Calculated properties

Crystal  Space group  System  Theory  Result  experimental value
orthorhombic zinc silicon nitride  Pna21, orthorhombic  [001]–[100] shear strain: +5.4%  r2SCAN+D3(BJ)-ATM  lowest q = 0 optical phonon frequency ν_opt (minus sign if imaginary) 144.9 cm⁻¹; mean electronic dielectric constant ε∞ 4.799; isotropically averaged refractive index n(λ → ∞) 2.191  ZnSiN2 (Pna21): refractive index 2.205 (film, at 676.4 nm, along c, TE max guided mode, assumed to be n_z)
SrPdH4  Immm, orthorhombic  [001]–[100] shear strain: +1.5%  HSE  lowest q = 0 optical phonon frequency ν_opt (minus sign if imaginary) 102.4 cm⁻¹  -
Hf3Rh  Fm-3m, cubic  cell parameters taken from Nb3Rh  r²SCAN  lowest q = 0 optical phonon frequency ν_opt (minus sign if imaginary) 139.6 cm⁻¹; λep 0.854; average distance an electron travels between collisions at 300 K 2.847 nm  -
Zr2Ag3  P4/nmm, tetragonal  biaxially strained by +2% in the (100) plane  GGA-PBEsol  lowest q = 0 optical phonon frequency ν_opt (minus sign if imaginary) 54.73 cm⁻¹  -
CaLaSi2  Cmcm, orthorhombic  -  PET-OMAD-S (machine-learned potential)  lowest q = 0 optical phonon frequency ν_opt (minus sign if imaginary) 98.84 cm⁻¹  -
NbAs  I41md  +5.4% shear strain between [100] and [001]  rev-vdW-DF2  lowest q = 0 optical phonon frequency ν_opt (minus sign if imaginary) 144.5 cm⁻¹  -
In2Al2PSb2As  C2, monoclinic  -  DFT-LDA  lowest q = 0 optical phonon frequency ν_opt (minus sign if imaginary) 59.09 cm⁻¹  -
Sc3As2S  Immm, orthorhombic  -  HSE  lowest q = 0 optical phonon frequency ν_opt (minus sign if imaginary) 118.0 cm⁻¹  -
LaCO3F  P-62m, hexagonal  [0001]–[11-20] shear strain: +1.2%  r²SCAN  lowest q = 0 optical phonon frequency ν_opt (minus sign if imaginary) 54.32 cm⁻¹; mean electronic dielectric constant ε∞ 3.105; isotropically averaged refractive index n(λ → ∞) 1.762  -
Ta5Pt  Cmmm, orthorhombic  -  HSE  lowest q = 0 optical phonon frequency ν_opt (minus sign if imaginary) 79.74 cm⁻¹  -
Pb3Zn2Te5  I-4m2, tetragonal  -  r²SCAN  lowest q = 0 optical phonon frequency ν_opt (minus sign if imaginary) -26.27 cm⁻¹  -
Ag4Al3  Immm, orthorhombic  biaxially strained by +2% in the (001) plane  r²SCAN  lowest q = 0 optical phonon frequency ν_opt (minus sign if imaginary) 48.16 cm⁻¹  -
Cs2PdBr3Cl  Amm2, orthorhombic  -  HSE  lowest q = 0 optical phonon frequency ν_opt (minus sign if imaginary) 46.15 cm⁻¹  -
GeSi3  I-42d  +3% uniaxial strain along [100]  Tersoff (force field)  lowest q = 0 optical phonon frequency ν_opt (minus sign if imaginary) 181.1 cm⁻¹  -
CsKPbF6  P312  -  SevenNet-l3i5 (machine-learned potential)  lowest q = 0 optical phonon frequency ν_opt (minus sign if imaginary) 32.69 cm⁻¹  -
SrMgPdGe2  I-4m2, tetragonal  -  PET-OMat-S (machine-learned potential)  lowest q = 0 optical phonon frequency ν_opt (minus sign if imaginary) 85.59 cm⁻¹  -